Calculated properties

crystal & space group & case & theory & remark & result \\
\hline
Ru_2 cluster on OH/H-terminated Si(100)-(2×1) (one OH and one H per dimer, all OH on the same side of the dimer row) & - & lowest-energy motif found, surface reactions not excluded & r2SCAN+rVV10 & may include a change of the surface itself; an atom lies within the surface; the lowest form lies wholly beneath the top layer; it reacts with the surface, and a lower structure may well be missing & min. d(Ru–Ru), intracluster 2.80 angstrom; cluster adhesion energy referenced to the unrelaxed gas-phase cluster in its supported shape (positive means bound) 10.63 eV \\
Zn/Ti co-doped rocksalt Al0.67Sc0.33N with 8.33% Zn and 8.33% Ti on the cation sites & - & stress-free, Al24Sc16Ti4Zn4N48 SQS supercell, one configuration & GGA-PBEsol & the same calculation in HSE06 missed its lab check & calculated band gap Eg (counting any defect levels) 0.04 eV \\
amorphous In-Ga-Zn oxide (In:Ga:Zn = 1:1:4) & - & O atom (bonded to 1 In and 3 Zn; 3.38 Å from the defect) at interstitial H (charge +1; as a hydroxyl; nearest metals Zn at 2.4 Å, Zn at 2.4 Å, Zn at 2.4 Å, Zn at 2.6 Å and In at 2.7 Å) & HSE06 on r2SCAN geometries & such values missed their lab check; a learned potential made the glass; includes a lasting rearrangement of the glass; the sign means little, as η is near 1 & C_Q (e²qQ/h) of ¹⁷O -1.59 MHz \\
cubic WN & Pm-3m & Ge_W defect & optB86b-vdW on r2SCAN geometries & not checked against measurements & solution energy of Ge relative to bulk Ge and bulk W 3.87 eV \\
Si2N2O with an amorphous structure & - & reaction Si-O + H2S → Si-SH + H-O of one molecule with one Si-O bond, a single typical 1.61 Å bond between the attacked Si (bound to 1 O, 3 N) and the leaving O (bound to 2 Si, bond angle 163°) & r2SCAN+rVV10 & a learned potential made the glass; other bonds change too; the highest of 2 saddles; a higher saddle may lie on the way & zero-point energy (ZPE) contribution to the transition state energy, referenced to the isolated molecule and the empty glass 0.17 eV \\
β-Si3N4(10-10) with 4.5 NH2 and 4.5 NH per nm² & - & Cl atom (bonded to B; accepting 2 H bonds from N; one of 3 alike) of intact adsorbed BCl3, coverage 0.76 per nm² & r2SCAN ΔSCF on r2SCAN+rVV10 geometries & not checked against measurements & EB(Cl 2p3/2) − EB(Cl 2p3/2, Cl bonded to B in BCl3 gas) -3.25 eV; initial-state component of the Cl 2p3/2 binding energy shift with respect to Cl bound to B in gaseous BCl3 -1.96 eV; screening contribution to the Cl 2p3/2 binding energy shift with respect to Cl bound to B in gaseous BCl3 -1.29 eV \\
reaction CH4* → CH3* + H* on Si-terminated IrSi(011) (axes b < a < c) precovered with 8.9 CH3 per nm² & - & supercell area of 1.57 nm² & harmonic transition-state theory on r2SCAN+rVV10//rev-vdW-DF2 & the same calculation in rev-vdW-DF2 missed its lab check on clean surfaces' barriers; the layer has a lower arrangement that the search missed; counts from the reactant's rearranged layer; the top may be too high, as its layer is in a higher form than the reactant's & lg(k_rev/s⁻¹) at 300 °C, site-normalised, unit coverages -0.6; log10 γ (reaction probability per gas-phase collision with the surface, no blocking by the layer, 300 °C) -18.0 \\
wurtzite AlN & P6_3mc & Co_Al defect, charge -2, spin 1, about C1 symmetry, nucleus: Al with 4 N at 1.81 to 1.92 Å, 3.02 Å from the atom with the most spin & r2SCAN on HSE06 geometries & the isotropic part lacks core polarization & isotropic ²⁷Al HFCC 4.25 MHz; ²⁷Al anisotropic hyperfine constant b (A∥ = a + 2b) 0.69 MHz \\
initially clean Al(111) with 4.8 Cl atoms added per nm² & - & recoil ejection of AlCl from the surface, kick along the outward normal to the group fragment of 1 Al and 1 Cl as a whole, which has 3 Al-Cl bonds to the surface and whose Al lies 2.08 Å below the highest atom, 0.83 nm² cell at 0 K & r2SCAN+rVV10 on r2SCAN geometries & the same calculation in r2SCAN missed its lab check on differences between elements' cohesive energies & frozen-atom removal energy (to take neutral fragment of 1 Al and 1 Cl far away with every atom frozen) 5.91 eV \\
hydroxylated α-Al2O3(0001), with 15.3 bridging OH per nm² & - & band of the skeletal bend at CH bonded to two C (mixed with the C-C stretch of CH bonded to two C; skeletal bend at C bonded to two C and Si; the 2nd highest in wavenumber of 4 such; one mode per cell) at the reacting site after the step O-H* + SiPh(OMe)3 → O-SiPh(OMe)2* + MeOH, 1.4 nm² cell & r2SCAN+rVV10 & the product may have lower forms & share of the assigned vibration in the band 44 % \\
monoclinic Ga2O3 & - & Ca_Ga-Li_i, charge +1, spin 1/2, on the Ga site with 6 O at a mean 2.00 Å, about C1 symmetry, nucleus: Ga with 4 O at 1.80 to 1.91 Å, 1.91 Å from the atom with the most spin & PBEsol on HSE06 geometries & - & ⁶⁹Ga quadrupolar coupling constant CQ 27.8 MHz; N↑ − N↓ in the atom's Voronoi cell -0.003 electrons \\
single interstitial Sn atom in a-ZrO2 & - & total cell charge 0, mean over cells of the lowest-energy site & PBEsol on r2SCAN geometries & not checked against measurements; a learned potential made the glass & E_sol vs. bulk Sn 2.16 eV; solution energy relative to a free Sn atom -1.40 eV \\
hydroxylated hexagonal (wurtzite) ZnO(10-10) with terminal OH at 3.0, bridging OH at 3.0 and H2O at 3.0 per nm² & - & C atom (in C4H12NSi; bonded to 2 H, N and C; one of 2 alike) of the adsorbed product of the step O-H* + SiH2(NEt2)2 → O-SiH2(NEt2)* + HNEt2, 0.75 nm⁻² coverage & HSE06 ΔSCF on r2SCAN+rVV10 geometries & not checked against measurements; the product may have lower forms & ΔEB C 1s (ref. C bonded to 2 H, N and C in gaseous BDEAS) -1.01 eV \\
Ga vacancy near the interface of Si3N4 on polar Al0.25Ga0.75N & - & Al0.25Ga0.75N side of interface 2, the N-face (000-1) of Al0.25Ga0.75N facing Si3N4, 3.9 Å in, 4 N neighbours & HSE06 & one site in one model; the defect moves or rebonds away from this site; not converged with the cell's size; this method missed its lab check & vertical charge transition level above the Al0.25Ga0.75N VBM (charge -2 → -3) 3.37 eV; E_rel (q: -2 → -3, after the vertical transition) 0.76 eV; vertical charge transition level above the Al0.25Ga0.75N VBM (charge -3 → -2) 1.92 eV; E_rel (q: -3 → -2, after the vertical transition) 0.69 eV; mass-weighted displacement ΔQ between charge states -2 and -3 2.3 amu^½ Å \\
a-In–Ga–Zn–O with cation ratio In:Ga:Zn = 3:1:1 & - & O atom (of a hydroxyl; neighbours In at 2.27 Å (which has 5 O), In at 2.28 Å (5 O), In at 2.29 Å (6 O); H at 0.967 Å; 0.97 Å from the defect) at interstitial H (charge +1; as a hydroxyl; nearest metals In at 2.5 Å, Ga at 2.6 Å, In at 2.7 Å, In at 2.7 Å and In at 2.7 Å) & LAK on r2SCAN geometries & such values missed their lab check; a learned potential made the glass & C_Q (e²qQ/h) of ¹⁷O -6.70 MHz; ηQ 0.41 \\
bare InAs(110) surface & - & Hf atom (in Cl3Hf; bonded to 3 Cl, and to As of the surface) of the adsorbed product of the step HfCl4 → HfCl3* + Cl*, 0.64 nm⁻² coverage & HSE06 ΔSCF on r2SCAN+rVV10 geometries & not checked against measurements; the product may have lower forms; less sure, as electrons probably drifted into a level that the hole pulls down; less sure for a transition metal in a compound & ΔEB(Hf 4f7/2) relative to Hf bound to 4 Cl in HfCl4(g) -2.34 eV \\
SiFI3* on Si-terminated ZrSi2(021) (c < a < b) & - & - & detailed balance with unit sticking on rev-vdW-DF2 & this method missed its lab check on binding energies; some starts fell apart, so it may be short-lived & log10 of the thermal desorption rate constant k_des in s⁻¹ at 200 °C 8.8; log10 of the thermal desorption rate constant k_des in s⁻¹ at 300 °C 10.1; log10 of the thermal desorption rate constant k_des in s⁻¹ at 400 °C 11.1 \\
B-substituted Si dangling-bond site (two Si and one O back-bonds) near the HfSiO4/Si(001) interface & - & interface 1 (HfSiO4 on the upper Si(001) face), 0.7 Å into the Si & TASK & one site in one model; one charge is only metastable; includes a wider rearrangement of the stack; the carrier is trapped on other atoms nearby; the same calculation in HSE06 missed its lab check & (+2/+1) charge transition level above the Si VBM -0.18 eV \\
SiH2CH3 adsorbed on the Si-terminated Mo3Si(110) surface pre-covered by 7.4 Br nm⁻² & - & supercell area of 1.35 nm² & optB88-vdW//rev-vdW-DF2 & the same calculation in rev-vdW-DF2 missed its lab check on clean surfaces & formation energy w.r.t. CH4(g) + SiH4(g) + H2(g) 0.67 eV; shift in adsorption energy vs. the clean surface (positive if weaker) 1.56 eV \\
ordered Hf0.5Zr0.5O2 & Cmmm & Ca_Zr defect, μi = μi(pure element) for every species & rev-vdW-DF2 with HSE06 band edges & not checked against measurements & defect formation energy at mid-gap 2.86 eV; lowest-formation-energy charge state at midgap -2 e \\
Ga2Se2Te quintuple layer of α-In2Se3 type (Te-Ga-Se-Ga-Se from the top) & - & relaxation started from the polar configuration with the tetrahedral metal site below the octahedral one & LDA & not checked against measurements & a 3.850 angstrom \\
solid Lu(C11H24N3)(C5H5)2 (C11H24N3 has SMILES CC(C)[N-]C(=NC(C)(C)C)NC(C)C) & - & molecular crystal, space group Pbca, 8 formula units per primitive cell, hypothetical packing copied from the Yb analogue & r2SCAN+rVV10//rev-vdW-DF2 & the same calculation in rev-vdW-DF2 missed its lab check on differences between like compounds & E_sub (no ZPE or thermal corrections) 143.5 kJ mol⁻¹; molar enthalpy of sublimation at T = 298 K, taken as the electronic sublimation energy minus 2RT 138.5 kJ mol⁻¹ \\
single Cu adatom on monolayer h-BN under 3% of biaxial tension & - & - & transition-state theory on r2SCAN+rVV10 & this method missed its lab check on barriers; only a scale, as the barrier is under 3 kT & k_hop per path along the easiest direction (T = 400 °C) 1.1e+11 s⁻¹ \\
alpha-GaN & - & Ca_Ga-Mn_Ga, charge +1, spin 1, about Cs symmetry, nucleus: Ga with 4 N at 1.92 to 2.02 Å, 3.17 Å from the atom with the most spin, mean of 2 alike & HSE06 & the isotropic part lacks core polarization & ⁶⁹Ga isotropic hyperfine coupling 26.5 MHz; Ga-69 dipolar hyperfine constant A_dip (A∥ = A_iso + 2A_dip) 1.93 MHz \\
TiSi2 & Fddd & Ir migration by the vacancy mechanism, starting from Ir on Si's site and a vacancy of Si, whose lowest pair has Ir moved to Ti's site, axes a < b < c & RPBE on r2SCAN geometries & the same calculation in r2SCAN missed its lab check & diffusion activation energy at constant vacancy concentration 0.12 eV \\
C-type Y2O3 & - & Se_O defect & G0W0@r2SCAN + r2SCAN relaxation energies & an unsure finite-size correction; the carriers may be the host's own; a charge may not be stable; the host's gap may be too narrow; not converged with the cell's size; not checked against measurements & (4+/6+) level relative to the valence band maximum 0.49 eV \\
Be/Sn co-doped rocksalt AlN with 8.33% Be and 8.33% Sn on the cation sites & - & stress-free, Al40Be4Sn4N48 SQS supercell, one configuration & r2SCAN+rVV10 & - & effective coordination number (ECN) of N 5.6; mean bond length around N 2.015 angstrom \\
single interstitial Li atom in a-Ni50Ta50 & - & starting positions at the largest voids, after relaxation, mean over sites & PBEsol on r2SCAN geometries & the same calculation in r2SCAN missed its lab check; a learned potential made the glass; single hops understate the barrier to diffusion & lowest single-hop migration barrier 1.18 eV \\
Re substituting for Pd in amorphous Pd80Si20 & - & mean value over the sites sampled & r²SCAN & not checked against measurements; a learned potential made the glass; only 1 site gave a value; sites were chosen for an easy hop of the host's atom & vacancy-mediated migration barrier into an adjacent Pd vacancy 0.46 eV \\
amorphous GaZnO_x (Ga/Zn = 1/2) & - & Zn atom (bonded to 4 O at 1.94 to 2.02 Å) (the higher in coupling of 2 such), pristine, quenched model 7 & r2SCAN with semicore states & such values missed their lab check; a learned potential made the glass & C_Q (e²qQ/h) of ⁶⁷Zn 27.1 MHz \\
the aqueous cleavage of the Si-Si bond of SiH2-SiH2 in the ring SiH2(SiH2)5 (a cluster model of amorphous silicon) by F⁻ & - & 3 further explicit waters, etchant at 1 mol/L, associative path & LC-ωPBE-D3(BJ)/SMD//B3LYP-D4 & this method missed its lab check & Δ‡G at 25 °C (greatest increase from the reactants or any preceding local minimum) 116.0 kJ mol⁻¹; log10(k_Eyring/s⁻¹) per bond at 25 °C with 1 mol/L etchant -7.5 \\
hexagonal Pd2Si & P-62m & V_Pd defect & r²SCAN & not checked against measurements; the crystal distorts easily, so it may depend on the cell & ΔVm for basal-plane hops 9.6 Å3 \\